DFT results

| Crystal | Space group | System | Theory | Remark | IP [eV] |
|---|---|---|---|---|---|
| InAlGaP<sub>3</sub>(11-20) surface | P3m1 | 7.9 Å film | DFT (PBEsol) | - | 5.47 |
| RbNaHI | P4mm | (110) surface, 9.2 Å film | HSE06@PBE | - | 5.31 |
| SrCaSi | Pnma | (100) surface, 8.1 Å film | DFT (PBE) | - | 2.21 |
| 3R-MoSe2 | R3m | sheet, 3 layers | HSE06@PBE | doubtful | 4.98 |